cubic TiRuTe [F-43m] by DFT-HSE06 → calculated min. direct gap 1.96 eV
trigonal Cs2Ni33Ge15 [P-3m1] by r2SCAN+rVV10 (remark: the magnetic order is undecided) → net magnetization 0.0 μB/atom
monoclinic Ca8(HTe)(OH)15 [Cm] by r2SCAN+rVV10 → ΔHf -1.9 eV per atom
KGdI4 [P-1] by DFT-HSE06 → calculated bandgap energy 3.5 eV
tetragonal perovskite TiSnO3 [P4mm] by r2SCAN+U → mass density 5.37 g cm⁻³, energy relative to competing phases 100 meV/atom
trigonal Ra5Hf12N18 [P-31m] by DFT-r2SCAN → average volume per atom 15 Å³/atom
Cs7Ca2H11 [I4/mmm] by r2SCAN+rVV10 → bulk elastic modulus 15 GPa
Mg3MnO4 [Cmmm], neutral O vacancy, O-rich by r2SCAN+U → E_form 6.6 eV
tetragonal BaAu2Sn2 [P4/nmm], (112)-oriented surface by the study of adsorption in HSE06 (starting from r2SCAN's structures) → energy of adsorption of COOH from the Heyd–Scuseria–Ernzerhof (HSE06) functional -0.96 eV, HSE06 adsorption energy difference (COOH minus HCOO) 0.87 eV, energy of adsorption of HCOO from the Heyd–Scuseria–Ernzerhof (HSE06) functional -1.83 eV
trigonal Mn2Co3Pd7 [P-3m1] by DFT-r2SCAN → ΔHf -0.1 eV per atom
triclinic S6O17 [P1] by derived from HSE06, and from the study of self-trapping (r2SCAN+rVV10, with the carrier's self-interaction removed), with any spin-orbit correction → calculated energy gap, corrected for any spin-orbit coupling, minus the depth of the self-trapped hole (STH) state measured from the VBM 1.95 eV
orthorhombic PtAl3 [Cmcm], (130)-oriented surface by DFT-r2SCAN → γ_surf 1.2 J m⁻²
trigonal Li8Ga3C18 [P3m1] by r2SCAN+rVV10 → average volume per atom 10 Å³/atom
CdGa15As15Po [Cm], (100) surface by DFT-r2SCAN → γ_surf 0.5 J m⁻²
monoclinic NiHfF7 [P21] by r2SCAN+rVV10 → bulk elastic modulus 69 GPa
tetragonal Ga5SbAs4 [I-4] by the study of doping limits (r2SCAN+rVV10, against HSE06's band edges) → p-type dopability limit above the valence band edge -0.83 eV, n-type doping limit below the conduction band minimum -0.19 eV
Cs2SrB3CN2 [C2] by r2SCAN+rVV10 → mass density 2.88 g cm⁻³, energy relative to competing phases 70 meV/atom, E_coh 5.11 eV per atom, electronic density of states at the Fermi level N(EF) 0.25 per eV per atom
rhombohedral Na2Hf8C7O2 [R-3m], (0001)-oriented surface by r2SCAN+rVV10 → γ_surf 0.6 J m⁻²
spinel nickel cobalt sulfide by DFT-r2SCAN → calculated bandgap energy 0.0 eV; vs expt.: band gap 0 eV (spinel, metallic, no gap)
tetragonal Ni5InBi2 [I4/mmm] by DFT-r2SCAN → average volume per atom 18 Å³/atom
tetragonal CsBe4P3 [P4/mmm] by DFT-r2SCAN → bulk elastic modulus 56 GPa
Au2Zr5N4 [R-3m] by DFT-r2SCAN → ΔHf -1.5 eV per atom
Ta2WAu [Fm-3m] by DFT-r2SCAN → shear modulus of elasticity 61 GPa, modulus of elasticity in tension 168 GPa
Sc3GeS2 [P6322] by DFT-PBEsol → net magnetization 0.0 μB/atom